First-principles data

aqueous conversion of [Ge(C2H2O3)(OH)2(H2O)] (trigonal bipyramidal, singlet, ligand bound by 1 alcohol O and 1 carboxyl O) to [Ge(C2H3O3)(OH)3] (tetrahedral, singlet, ligand bound by 1 alcohol O, protonated at carboxyl O), balanced by liquid water; ligand, in any protonation state: glycolate by r2SCAN-D4/SMD//B3LYP-D4 with no outer waters (remark: not checked against measurements) → standard Gibbs energy change at 25 °C 10.5 kJ mol⁻¹
aqueous conversion of [Mn(C4H4O6)(H2O)3] (octahedral, sextet, ligand bound by 1 alcohol OH and 2 carboxyl O, protonated at alcohol O and coordinated alcohol O) to [Mn(C4H4O6)(H2O)4] (octahedral, sextet, ligand bound by 2 carboxyl O, protonated at alcohol O ×2), balanced by liquid water; ligand, in any protonation state: L-tartrate by ωB97M-V/SMD//B3LYP-D4 with 12 explicit outer waters and a learned potential's vibrations (remark: not checked against measurements; unsure by about 10 kJ/mol) → standard Gibbs energy change at 25 °C 2.0 kJ mol⁻¹
aqueous conversion of [Zr(C6H5O7)(OH)(H2O)4] (square antiprismatic, singlet, ligand bound by 1 alcohol O and 2 carboxyl O, protonated at carboxyl O) to [Zr(C6H6O7)(OH)2(H2O)] (octahedral, singlet, ligand bound by 1 alcohol OH and 2 carboxyl O, protonated at carboxyl O and coordinated alcohol O), balanced by liquid water; ligand, in any protonation state: citrate by LC-ωPBE-D3(BJ)/SMD//B3LYP-D4 with no outer waters (remark: not checked against measurements) → standard Gibbs energy change at 25 °C -15.7 kJ mol⁻¹
aqueous conversion of [CuBr(H2O)3] (distorted tetrahedral, singlet) to [CuBr(H2O)2] (T-shaped, singlet), balanced by liquid water by r2SCAN-D4/SMD//B3LYP-D4 with no outer waters (remark: not checked against measurements) → standard Gibbs energy change at 25 °C -10.0 kJ mol⁻¹
the aqueous conversion of [Ni(OH)2(H2O)4] (octahedral, triplet) to [Ni(OH)2(H2O)3] (square pyramidal, triplet), balanced by liquid water by r2SCAN-D4/SMD//B3LYP-D4 with no outer waters (remark: not checked against measurements) → standard Gibbs energy change at 25 °C 3.5 kJ mol⁻¹
the aqueous conversion of [WOF(OH)2(H2O)2] (distorted octahedral, doublet) to [WOF(OH)2(H2O)] (trigonal bipyramidal, doublet), balanced by liquid water by PBE0-D3(BJ)/SMD//B3LYP-D4 with no outer waters (remark: not checked against measurements) → standard Gibbs energy change at 25 °C 4.5 kJ mol⁻¹
the aqueous conversion of [Ni(OH)3(H2O)3]⁻ (distorted octahedral, triplet) to [Ni(OH)3(H2O)2]⁻ (square pyramidal, triplet), balanced by liquid water by PBE0-D3(BJ)/SMD//B3LYP-D4 with no outer waters (remark: not checked against measurements) → standard Gibbs energy change at 25 °C -6.5 kJ mol⁻¹
aqueous conversion of [In(SO4)(OH)(H2O)4] (octahedral, singlet, ligand bound by 1 sulfuryl O) to [In(SO4)(OH)(H2O)5] (pentagonal bipyramidal, singlet, ligand bound by 1 sulfuryl O), balanced by liquid water; ligand, in any protonation state: sulfate by ωB97M-V/SMD//B3LYP-D4 with 12 explicit outer waters and a learned potential's vibrations (remark: not checked against measurements; unsure by about 10 kJ/mol) → standard Gibbs energy change at 25 °C 26.0 kJ mol⁻¹
the aqueous conversion of [Cr(C2H7NO)(H2O)5]³⁺ (octahedral, quartet, ligand bound by 1 alcohol O, protonated at amine N) to [Cr(C2H8NO)(OH)(H2O)4]³⁺ (octahedral, quartet, ligand bound by 1 alcohol OH, protonated at amine N and coordinated alcohol O), balanced by liquid water; ligand, in any protonation state: ethanolamine by PBE0-D3(BJ)/SMD//B3LYP-D4 with no outer waters (remark: not checked against measurements) → standard Gibbs energy change at 25 °C 0.1 kJ mol⁻¹
the aqueous conversion of [Hf(C2H4NO2)2(OH)2(H2O)] (pentagonal bipyramidal, singlet, ligand bound by 2 amine N and 2 carboxyl O) to [Hf(C2H4NO2)(C2H5NO2)(OH)3] (octahedral, singlet, ligand bound by 1 amine N and 2 carboxyl O, protonated at amine N), balanced by liquid water; ligand, in any protonation state: glycinate by ωB97M-V/SMD//B3LYP-D4 with 12 explicit outer waters and a learned potential's vibrations (remark: not checked against measurements; unsure by about 10 kJ/mol) → standard Gibbs energy change at 25 °C 11.0 kJ mol⁻¹
the aqueous conversion of [Ru(CH3N5)2(OH)2(H2O)2]⁺ (octahedral, doublet, ligand bound by 2 ring N, protonated at ring N ×2) to [Ru(CH2N5)(CH3N5)(OH)(H2O)3]⁺ (octahedral, doublet, ligand bound by 2 ring N, protonated at ring N), balanced by liquid water; ligand, in any protonation state: 5-aminotetrazolate by ωB97M-V/SMD//B3LYP-D4 with 12 explicit outer waters and a learned potential's vibrations (remark: not checked against measurements; unsure by about 10 kJ/mol) → standard Gibbs energy change at 25 °C 4.0 kJ mol⁻¹
the aqueous conversion of [Fe(C3H4N2)(H2O)5]²⁺ (octahedral, quintet, ligand bound by 1 ring N, protonated at ring N) to [Fe(C3H4N2)(H2O)6]²⁺ (pentagonal bipyramidal, quintet, ligand bound by 1 ring N, protonated at ring N), balanced by liquid water; ligand, in any protonation state: imidazole by LC-ωPBE-D3(BJ)/SMD//B3LYP-D4 with no outer waters (remark: not checked against measurements) → standard Gibbs energy change at 25 °C 37.2 kJ mol⁻¹